Calculated properties

crystal & space group & theory & orientationally averaged effective hole mass (harmonic average) [m_0] \\
\hline
ZnMg3Li4As4 & No. 215 & PBEsol+D3(BJ) & 0.228 \\